Calculated properties

At the r2SCAN+D3(BJ) level, ZrTi2SnS8 in P2 shows a density of 3.687 g/cm³, a mean distance to the nearest neighbour of 2.455 Å, a lattice constant a of 5.803 Å, a lattice constant b of 7.127 Å, a lattice constant c of 6.122 Å and a β of the conventional cell of 90.36 °.

According to PBEsol, Co6BGa2 in P-62m ((0001)-layered antiferromagnetic order) has a density of 8.940 g/cm³ and a mean distance to the nearest neighbour of 2.228 Å.

At the PBEsol level, Fe2Pd6Au in Fmmm ((110)-layered antiferromagnetic order) shows a density of 12.21 g/cm³ and a mean distance to the nearest neighbour of 2.638 Å.

At the r2SCAN level, antiperovskite Ba3SnO in Pm-3m (+3.6% (110) biaxial strain) shows a density of 5.268 g/cm³, a mean distance to the nearest neighbour of 2.982 Å, a shortest distance from Sn to its first shell of neighbours of 3.799 Å, a longest distance from Sn to its first shell of neighbours of 4.005 Å and a strain normal to the (110) plane of -1.734 %.

At the PBEsol level, CuCo5 in Cmmm shows a density of 9.422 g/cm³, a mean distance to the nearest neighbour of 2.425 Å, a lattice constant a of 3.500 Å, a lattice constant b of 10.29 Å, a lattice constant c of 3.505 Å and a mean distance from the Cu site to its 12 nearest neighbours of 2.473 Å.

At the HSE06 level, ordered In0.75Ga0.25PO4 in C2 shows a density of 5.842 g/cm³, a mean distance to the nearest neighbour of 1.724 Å, a lattice constant a of 9.051 Å, a lattice constant b of 10.78 Å, a lattice constant c of 6.227 Å and a β of the conventional cell of 132.0 °.

At the r2SCAN level, Cd4PbS5 in R3m shows a density of 4.993 g/cm³, a mean distance to the nearest neighbour of 2.573 Å, a lattice constant a of 4.186 Å, a lattice constant c of 53.72 Å and a mean distance from the Pb site to its 4 nearest neighbours of 2.839 Å.

At the HSE06 level, ordered Mg0.4Hg0.6Se0.8Te0.2 in Imm2 shows a density of 6.165 g/cm³, a mean distance to the nearest neighbour of 2.652 Å, a lattice constant a of 4.384 Å, a lattice constant b of 4.391 Å, a lattice constant c of 30.61 Å and a mean distance from the Hg site to its 4 nearest neighbours of 2.702 Å.